FrCuMgSe<sub>2</sub> (Cmme) by r²SCAN+rVV10 → mean Fr Bader volume 40.9 Å³, mean Cu Bader volume 19.6 Å³, mean Mg Bader volume 6.5 Å³, mean Se Bader volume 38.6 Å³
La2TeO6 (P212121) by DFT (r2SCAN) → principal component of the electric field gradient at the tellurium site -2.36 ×10²¹ V/m², EFG asymmetry (Te) 0.90
boron monoselenide (Fmm2) by r²SCAN+rVV10 → enthalpy of formation -0.2 eV atom⁻¹
UCoSn (P-62m) by DFT (r2SCAN) → mean Bader charge on uranium atoms 1.21 e, mean Bader charge on cobalt atoms -0.83 e, mean Bader charge on tin atoms -0.38 e